RhErSr$_3$O$_6$ (No. 167) was studied in DFT (r2SCAN), where its valence-band hole effective mass within the ab plane equals 5.0 m_0 and its c-axis hole effective mass equals 5.1 m_0.

MgMn3CrO8 (Cm) was studied in r²SCAN+U, where its hole mass 21° off the ab-plane normal equals 1.2 m_0 and its b-axis hole mass m$_h$,b equals 4.6 m_0.

ordered Rb$_{0.5}$K$_{0.5}$Fe$_2$S$_3$ (No. 38) was studied in DFT (r2SCAN), where its a-axis hole effective mass equals 3.8 m_0, its c-axis hole effective mass equals 16 m_0 and its b-axis hole mass m$_h$,b equals 17 m_0.

Rb3Y(AsO4)2 (P-3m1) was studied in DFT (r2SCAN), where its valence-band hole effective mass within the ab plane equals 10 m_0 and its c-axis hole effective mass equals 5.2 m_0.

Within DFT (r2SCAN), BeLiAsO$_4$ (No. 82) is found to have a valence-band hole effective mass within the ab plane of 3.6 m_0 and a c-axis hole effective mass of 5.6 m_0.

CaBa$_2$Sb$_2$ (No. 14) was studied in r²SCAN+rVV10, where its m*$_h$ (23° off [101]) equals 1.5 m_0, its b-axis hole mass m$_h$,b equals 4.0 m_0 and its m*$_h$ (12° off [10−1]) equals 4.5 m_0.

Li2CeScSe4 (P2/m) was studied in DFT (r2SCAN), where its b-axis hole mass m$_h$,b equals 13 m_0.

BaSrHfS4 (I4mm) was studied in r²SCAN+rVV10, where its valence-band hole effective mass within the ab plane equals 1.5 m_0 and its c-axis hole effective mass equals 0.52 m_0.

ZnC$_4$N$_6$ (No. 62) was studied in r²SCAN+rVV10, where its b-axis hole mass m$_h$,b equals 6.3 m_0 and its a-axis hole effective mass equals 7.5 m_0.

Au$_2$AgPS$_4$ (No. 23) was studied in r²SCAN+rVV10, where its b-axis hole mass m$_h$,b equals 0.27 m_0, its c-axis hole effective mass equals 0.65 m_0 and its a-axis hole effective mass equals 1.1 m_0.

Within DFT (r2SCAN), NaBi$_3$O$_{10}$P$_2$ (No. 1) is found to have a m*$_h$ (20° off [1−10]) of 1.4 m_0, an effective mass of holes at 7° to the c-axis of 5.4 m_0 and a hole effective mass at 14° from the a* axis of 10 m_0.

Within r²SCAN+rVV10, InSr$_2$SbS$_5$ (No. 36) is found to have an a-axis hole effective mass of 0.42 m_0, a c-axis hole effective mass of 0.62 m_0 and a b-axis hole mass m$_h$,b of 1.5 m_0.

Within r²SCAN+rVV10, C$_9$H$_{21}$CuIN$_3$ (No. 2) is found to have a b-axis hole mass m$_h$,b of 16 m_0.

Within DFT (r2SCAN), ZnBaAsF (No. 129) is found to have a valence-band hole effective mass within the ab plane of 0.35 m_0.

TlSbO$_2$ (No. 15) was studied in r²SCAN+rVV10, where its hole mass 2° off the ab-plane normal equals 0.77 m_0, its b-axis hole mass m$_h$,b equals 0.81 m_0 and its hole effective mass m$_h$* at 2° from [100] equals 4.4 m_0.

K3ScCr2S6 (C2/m) was studied in DFT (r2SCAN), where its hole effective mass m$_h$* at 15° from [100] equals 2.8 m_0, its b-axis hole mass m$_h$,b equals 3.7 m_0 and its hole mass 15° off the ab-plane normal equals 8.3 m_0.